At the r2SCAN+rVV10 level, the reaction Si-O + HBr → Si-Br + H-O of one molecule with one Si-O bond in amorphous phosphosilicate with a 1:8 phosphorus-to-silicon atom ratio (represented by Si32P4O74) (transition state for attack on a representative 1.61 Å Si–O bond, attacked Si coordinated by 4 O, leaving O by 2 Si at 162° to that bond) (remark: the glass is a bond-switching model; the attacked bond doesn't fully break) shows an imaginary frequency ω_i of the unstable mode in an otherwise rigid glass of 241 cm^-1, a r(Si_attacked–O_leaving) of 1.95 Å, a distance between the attacked Si and the Br of the molecule of 2.45 Å, an interatomic distance between the reacting molecule's Br and the migrating H of 3.31 Å and a separation between the departing oxygen and the hydrogen being transferred of 0.98 Å. According to r2SCAN+rVV10, the reaction Si-Si + HF → Si-F + H-Si of one molecule with one Si-Si bond in hydrogenated amorphous silicon carbide (SiC:H) with 42% H (modelled as Si40C44H60) (at one 2.47 Å bond picked for a low transition state, with the attacked Si bonded to 3 C and 1 Si, and the leaving Si to 3 C and 1 Si at angles of 101°, 110° and 119° to the bond, at the transition state) (remark: the glass is a bond-switching model; other bonds change too) has an imaginary frequency ω_i of the unstable mode in an otherwise rigid glass of 869 cm^-1, an internuclear distance r(Si–Si), attacked atom to leaving atom of 2.87 Å, a distance between the attacked Si and the F of the molecule of 2.33 Å, an interatomic distance between the reacting molecule's F and the migrating H of 1.27 Å and a separation between the departing silicon and the hydrogen being transferred of 1.76 Å. At the r2SCAN+rVV10 level, the reaction Si-F + NH3 → Si-NH2 + HF of one molecule with one Si-F bond in Si36F8O68 model of FSG (SiOF) containing 7 atom % F (at one 1.58 Å bond picked as typical, with the attacked Si bonded to F at 1.58, O at 1.60, O at 1.61 and O at 1.61 Å, and the leaving F to 1 Si, at the transition state) (remark: the glass is a bond-switching model) shows an imaginary frequency ω_i of the unstable mode in an otherwise rigid glass of 364 cm^-1, a r(Si_attacked–F_leaving) of 2.29 Å, a distance between the attacked Si and the N of the molecule of 1.81 Å, an interatomic distance between the reacting molecule's N and the migrating H of 1.15 Å and a separation between the departing fluorine and the hydrogen being transferred of 1.31 Å. At the r2SCAN+rVV10 level, the reaction B-N + HF → B-F + H-N of one molecule with one B-N bond in amorphous SiBCN network in which 8% of the atoms are hydrogen (simulation cell Si28B24N54C8H10) (in the activated complex formed at one typical 1.43 Å bond, where the attacked B has 3 N ligands and the departing N binds 3 B at 111° and 123° to that bond) (remark: the glass is a bond-switching model; the attacked bond doesn't fully break) shows an imaginary frequency ω_i of the unstable mode in an otherwise rigid glass of 866 cm^-1, a r(B_attacked–N_leaving) of 1.53 Å, a distance between the attacked B and the F of the molecule of 1.86 Å, an interatomic distance between the reacting molecule's F and the migrating H of 1.25 Å and a separation between the departing nitrogen and the hydrogen being transferred of 1.23 Å. According to r2SCAN+rVV10, the reaction Si-C + HBr → Si-Br + H-C of one molecule with one Si-C bond in amorphous Si36N22C28H54 (SiCN:H, [H] = 39 at.%) (at the transition state for a single 1.92 Å bond selected for its low TS energy, attacked Si coordinated by 2 N and 2 C, leaving C by 1 H and 3 Si at 93°, 102° and 146° to that bond) (remark: the glass is a bond-switching model; the highest of 2 saddles) has an imaginary frequency ω_i of the unstable mode in an otherwise rigid glass of 637 cm^-1, a r(Si_attacked–C_leaving) of 1.98 Å, a distance between the attacked Si and the Br of the molecule of 3.56 Å, an interatomic distance between the reacting molecule's Br and the migrating H of 1.66 Å and a separation between the departing carbon and the hydrogen being transferred of 1.56 Å. At the r2SCAN+rVV10 level, the reaction Si-OH + HCl → Si-Cl + H2O of one molecule with one Si-OH bond in amorphous SiO2 network averaging 1/6 OH group per Si atom (model stoichiometry Si36O75H6) (at one 1.62 Å bond picked for a low product, with the attacked Si bonded to 4 O, and the leaving O to 1 H and 1 Si at an angle of 124° to the bond, at the transition state) (remark: the glass is a bond-switching model) shows an imaginary frequency ω_i of the unstable mode in an otherwise rigid glass of 71 cm^-1, a r(Si_attacked–O_leaving) of 1.79 Å, a distance between the attacked Si and the Cl of the molecule of 2.57 Å, an interatomic distance between the reacting molecule's Cl and the migrating H of 1.92 Å and a separation between the departing oxygen and the hydrogen being transferred of 1.01 Å. According to r2SCAN+rVV10, the reaction Si-H + HF → Si-F + H2 of one molecule with one Si-H bond in hydrogenated amorphous silicon carbonitride (SiCN:H) with 21% H (modelled as Si46N32C26H28) (at one 1.47 Å bond picked for a low transition state, with the attacked Si bonded to 1 H, 2 N and 1 C, and the leaving H to 1 Si, at the transition state) (remark: the glass is a bond-switching model; other bonds change too; the highest of 3 saddles; the H passes by way of another atom; a higher saddle may lie on the way) has an imaginary frequency ω_i of the unstable mode in an otherwise rigid glass of 429 cm^-1, a r(Si_attacked–H_leaving) of 1.65 Å, a distance between the attacked Si and the F of the molecule of 3.31 Å, an interatomic distance between the reacting molecule's F and the migrating H of 1.40 Å and a d(H_leaving–H_transferred) of 0.87 Å. According to r2SCAN+rVV10, the reaction Si-N + H2 → Si-H + H-N of one molecule with one Si-N bond in SiN:H (amorphous, H content 20 at.%, model Si44N62H26) (in the activated complex formed at one typical 1.71 Å bond, where the attacked Si has 4 N ligands and the departing N binds 3 Si at 117° and 126° to that bond) (remark: the glass is a bond-switching model; the attacked bond doesn't fully break) has an imaginary frequency ω_i of the unstable mode in an otherwise rigid glass of 1021 cm^-1, a r(Si_attacked–N_leaving) of 1.84 Å, a distance of the molecule's attacking hydrogen atom from the attacked silicon atom of 1.66 Å, a H···H distance (attacking atom of the molecule to transferred atom) of 1.17 Å and a separation between the departing nitrogen and the hydrogen being transferred of 1.18 Å. At the r2SCAN+rVV10 level, the reaction B-O + HCl → B-Cl + H-O of one molecule with one B-O bond in borophosphosilicate glass with three B and two P to 14 Si (modelled as Si28B6P4O75) (at one 1.37 Å bond picked for a low transition state, with the attacked B bonded to 3 O, and the leaving O to 1 B and 1 Si at an angle of 127° to the bond, at the transition state) (remark: the glass is a bond-switching model; the attacked bond doesn't fully break) shows an imaginary frequency ω_i of the unstable mode in an otherwise rigid glass of 625 cm^-1, a r(B_attacked–O_leaving) of 1.52 Å, a distance between the attacked B and the Cl of the molecule of 2.31 Å, an interatomic distance between the reacting molecule's Cl and the migrating H of 1.64 Å and a separation between the departing oxygen and the hydrogen being transferred of 1.13 Å. At the r2SCAN+rVV10 level, the reaction Si-C + NH3 → Si-NH2 + H-C of one molecule with one Si-C bond in hybrid organosilica glass (SiCOH) with CH2 substituted for one in four bridging oxygens (simulation cell Si32C16O48H32) (at the transition state for a single 1.86 Å bond selected for its low TS energy, attacked Si coordinated by 2 O and 2 C, leaving C by 2 H and 2 Si at 105°, 106° and 126° to that bond) (remark: the glass is a bond-switching model) shows an imaginary frequency ω_i of the unstable mode in an otherwise rigid glass of 497 cm^-1, a r(Si_attacked–C_leaving) of 2.72 Å, a distance between the attacked Si and the N of the molecule of 1.82 Å, an interatomic distance between the reacting molecule's N and the migrating H of 1.10 Å and a separation between the departing carbon and the hydrogen being transferred of 1.74 Å. At the r2SCAN+rVV10 level, the reaction Si-CH3 + H2 → Si-H + CH4 of one molecule with one Si-CH3 bond in Si27C18O45H54 supercell representing low-k OSG (SiCOH) with 2 terminal methyls per 3 Si (at one 1.84 Å bond picked for a low product, with the attacked Si bonded to 3 O and 1 C, and the leaving C to 3 H and 1 Si at angles of 107°, 112° and 113° to the bond, at the transition state) (remark: the glass is a bond-switching model; other bonds change too) shows an imaginary frequency ω_i of the unstable mode in an otherwise rigid glass of 1187 cm^-1, a r(Si_attacked–C_leaving) of 2.15 Å, a distance of the molecule's attacking hydrogen atom from the attacked silicon atom of 1.69 Å, a H···H distance (attacking atom of the molecule to transferred atom) of 1.15 Å and a separation between the departing carbon and the hydrogen being transferred of 1.33 Å. At the r2SCAN+rVV10 level, the reaction Si-O + HCl → Si-Cl + H-O of one molecule with one Si-O bond in amorphous Si2N2O (at one 1.6 Å bond picked as typical, with the attacked Si bonded to 3 O and 1 N, and the leaving O to 2 Si at an angle of 145° to the bond, at the transition state) (remark: a learned potential made the glass; other bonds change too; the attacked bond doesn't fully break) shows an imaginary frequency ω_i of the unstable mode in an otherwise rigid glass of 570 cm^-1, a r(Si_attacked–O_leaving) of 1.73 Å, a distance between the attacked Si and the Cl of the molecule of 3.21 Å, an interatomic distance between the reacting molecule's Cl and the migrating H of 2.88 Å and a separation between the departing oxygen and the hydrogen being transferred of 0.97 Å. According to r2SCAN+rVV10, the reaction Al-O + H2S → Al-SH + H-O of one molecule with one Al-O bond in glassy Al2O3 (activated complex at one 1.77 Å bond selected for a low-lying TS, attacked Al centre with 4 O ligands, departing O linked to 3 Al at 91° and 138° to that bond) (remark: a learned potential made the glass; other bonds change too; the attacked bond doesn't fully break) has an imaginary frequency ω_i of the unstable mode in an otherwise rigid glass of 801 cm^-1, a r(Al_attacked–O_leaving) of 1.86 Å, a distance between the attacked Al and the S of the molecule of 2.58 Å, an interatomic distance between the reacting molecule's S and the migrating H of 1.60 Å and a separation between the departing oxygen and the hydrogen being transferred of 1.27 Å. At the r2SCAN+rVV10 level, the reaction Al-O + H2O → Al-OH + H-O of one molecule with one Al-O bond in amorphous HfAl2O5 (at one 1.75 Å bond picked as typical, with the attacked Al bonded to 4 O, and the leaving O to 1 Al and 2 Hf at angles of 96° and 126° to the bond, at the transition state) (remark: a learned potential made the glass; other bonds change too; the attacked bond doesn't fully break) shows an imaginary frequency ω_i of the unstable mode in an otherwise rigid glass of 831 cm^-1, a r(Al_attacked–O_leaving) of 1.82 Å, a distance between the attacked Al and the O of the molecule of 1.95 Å, an interatomic distance between the reacting molecule's O and the migrating H of 1.33 Å and a separation between the departing oxygen and the hydrogen being transferred of 1.15 Å. According to r2SCAN+rVV10, the reaction Si-N + NH3 → Si-NH2 + H-N of one molecule with one Si-N bond in amorphous Si52N56H16 (a model of Si-rich SiN:H at 13 at.% H concentration) (at one 1.83 Å bond picked for a low product, with the attacked Si bonded to 3 N and 1 Si, and the leaving N to 3 Si at angles of 114° and 125° to the bond, at the transition state) (remark: the glass is a bond-switching model) has an imaginary frequency ω_i of the unstable mode in an otherwise rigid glass of 488 cm^-1, a r(Si_attacked–N_leaving) of 3.08 Å, a distance between the attacked Si and the N of the molecule of 1.77 Å, an interatomic distance between the reacting molecule's N and the migrating H of 1.16 Å and a separation between the departing nitrogen and the hydrogen being transferred of 1.52 Å. At the r2SCAN+rVV10 level, the reaction Si-O + H2O → Si-OH + H-O of one molecule with one Si-O bond in hydrogen-free silicon oxycarbide glass with 9 atomic percent carbon (simulated as Si42C10O64) (at one 1.68 Å bond picked for a low transition state and for a low product, with the attacked Si bonded to 3 O and 1 C, and the leaving O to 2 Si at an angle of 125° to the bond, at the transition state) (remark: the glass is a bond-switching model) shows an imaginary frequency ω_i of the unstable mode in an otherwise rigid glass of 465 cm^-1, a r(Si_attacked–O_leaving) of 2.08 Å, a distance between the attacked Si and the O of the molecule of 1.78 Å, an interatomic distance between the reacting molecule's O and the migrating H of 1.09 Å and a separation between the departing oxygen and the hydrogen being transferred of 1.35 Å. According to r2SCAN+rVV10, the reaction Si-O + H2 → Si-H + H-O of one molecule with one Si-O bond in OSG network (SiCOH) of composition Si22C22O33H66 with as many CH3 groups as silicon atoms (transition state for one representative 1.63 Å bond, attacked Si coordinated to 3 O and 1 C, leaving O coordinated to 2 Si at 133° to that bond) (remark: the glass is a bond-switching model) has an imaginary frequency ω_i of the unstable mode in an otherwise rigid glass of 892 cm^-1, a r(Si_attacked–O_leaving) of 1.90 Å, a distance of the molecule's attacking hydrogen atom from the attacked silicon atom of 1.70 Å, a H···H distance (attacking atom of the molecule to transferred atom) of 1.15 Å and a separation between the departing oxygen and the hydrogen being transferred of 1.11 Å. According to r2SCAN+rVV10, the reaction Si-O + H2S → Si-SH + H-O of one molecule with one Si-O bond in amorphous SiO2 (at one 1.64 Å bond picked for a low product, with the attacked Si bonded to 4 O, and the leaving O to 2 Si at an angle of 128° to the bond, at the transition state) (remark: a learned potential made the glass) has an imaginary frequency ω_i of the unstable mode in an otherwise rigid glass of 880 cm^-1, a r(Si_attacked–O_leaving) of 1.91 Å, a distance between the attacked Si and the S of the molecule of 2.36 Å, an interatomic distance between the reacting molecule's S and the migrating H of 1.53 Å and a separation between the departing oxygen and the hydrogen being transferred of 1.33 Å. According to r2SCAN+rVV10, the reaction Si-O + H2O → Si-OH + H-O of one molecule with one Si-O bond in amorphous Si4O5N2 (at one 1.65 Å bond picked for a low transition state, with the attacked Si bonded to 2 O and 2 N, and the leaving O to 2 Si at an angle of 91° to the bond, at the transition state) (remark: a learned potential made the glass; the highest of 2 saddles) has an imaginary frequency ω_i of the unstable mode in an otherwise rigid glass of 789 cm^-1, a r(Si_attacked–O_leaving) of 1.85 Å, a distance between the attacked Si and the O of the molecule of 1.77 Å, an interatomic distance between the reacting molecule's O and the migrating H of 1.12 Å and a separation between the departing oxygen and the hydrogen being transferred of 1.33 Å. At the r2SCAN+rVV10 level, the reaction Si-O + NH3 → Si-NH2 + H-O of one molecule with one Si-O bond in organosilicate glass (SiCOH) with one methyl group to three Si (modelled as Si30C10O55H30) (at one 1.63 Å bond picked for a low product, with the attacked Si bonded to 3 O and 1 C, and the leaving O to 2 Si at an angle of 151° to the bond, at the transition state) (remark: the glass is a bond-switching model) shows an imaginary frequency ω_i of the unstable mode in an otherwise rigid glass of 77 cm^-1, a r(Si_attacked–O_leaving) of 2.30 Å, a distance between the attacked Si and the N of the molecule of 1.86 Å, an interatomic distance between the reacting molecule's N and the migrating H of 1.10 Å and a separation between the departing oxygen and the hydrogen being transferred of 1.46 Å. According to r2SCAN+rVV10, the reaction Si-C + H2O → Si-OH + H-C of one molecule with one Si-C bond in amorphous SiOCN network in which 11% of the atoms are hydrogen (simulation cell Si40O40N18C10H14) (at one 1.88 Å bond picked as typical, with the attacked Si bonded to 2 O, 1 N and 1 C, and the leaving C to 4 Si at angles of 105°, 111° and 122° to the bond, at the transition state) (remark: the glass is a bond-switching model) has an imaginary frequency ω_i of the unstable mode in an otherwise rigid glass of 903 cm^-1, a r(Si_attacked–C_leaving) of 2.31 Å, a distance between the attacked Si and the O of the molecule of 1.77 Å, an interatomic distance between the reacting molecule's O and the migrating H of 1.26 Å and a separation between the departing carbon and the hydrogen being transferred of 1.29 Å. At the r2SCAN+rVV10 level, the reaction Si-Si + HF → Si-F + H-Si of one molecule with one Si-Si bond in amorphous SiOₓ with x = 1.5 (modelled as Si44O66) (at one 2.34 Å bond picked as typical, with the attacked Si bonded to 2 O and 2 Si, and the leaving Si to 4 Si at angles of 96°, 97° and 104° to the bond, at the transition state) (remark: the glass is a bond-switching model; other bonds change too) shows an imaginary frequency ω_i of the unstable mode in an otherwise rigid glass of 577 cm^-1, an internuclear distance r(Si–Si), attacked atom to leaving atom of 2.65 Å, a distance between the attacked Si and the F of the molecule of 2.61 Å, an interatomic distance between the reacting molecule's F and the migrating H of 1.43 Å and a separation between the departing silicon and the hydrogen being transferred of 1.65 Å. At the r2SCAN+rVV10 level, the reaction Si-O + HF → Si-F + H-O of one molecule with one Si-O bond in glassy Al2SiO5 (at one 1.7 Å bond picked as typical, with the attacked Si bonded to 4 O, and the leaving O to 2 Si and 1 Al at angles of 92° and 139° to the bond, at the transition state) (remark: a learned potential made the glass; other bonds change too) shows an imaginary frequency ω_i of the unstable mode in an otherwise rigid glass of 553 cm^-1, a r(Si_attacked–O_leaving) of 1.86 Å, a distance between the attacked Si and the F of the molecule of 1.93 Å, an interatomic distance between the reacting molecule's F and the migrating H of 1.16 Å and a separation between the departing oxygen and the hydrogen being transferred of 1.22 Å. At the r2SCAN+rVV10 level, the reaction Si-H + H2O → Si-OH + H2 of one molecule with one Si-H bond in a-Si:H with 10 at.% H (H12Si108 model) (at one 1.49 Å bond picked as typical, with the attacked Si bonded to H at 1.49, H at 1.49, Si at 2.34 and Si at 2.36 Å, and the leaving H to 1 Si, at the transition state) (remark: a learned potential made the glass) shows an imaginary frequency ω_i of the unstable mode in an otherwise rigid glass of 1234 cm^-1, a r(Si_attacked–H_leaving) of 1.73 Å, a distance between the attacked Si and the O of the molecule of 1.83 Å, an interatomic distance between the reacting molecule's O and the migrating H of 1.15 Å and a d(H_leaving–H_transferred) of 1.14 Å. According to r2SCAN+rVV10, the reaction Ge-O + H2O → Ge-OH + H-O of one molecule with one Ge-O bond in glassy GeO2 (transition state for attack on a representative 1.75 Å Ge–O bond, attacked Ge coordinated by 4 O, leaving O by 2 Ge at 122° to that bond) (remark: a learned potential made the glass; the attacked bond doesn't fully break) has an imaginary frequency ω_i of the unstable mode in an otherwise rigid glass of 838 cm^-1, a r(Ge_attacked–O_leaving) of 1.91 Å, a distance between the attacked Ge and the O of the molecule of 1.90 Å, an interatomic distance between the reacting molecule's O and the migrating H of 1.20 Å and a separation between the departing oxygen and the hydrogen being transferred of 1.23 Å.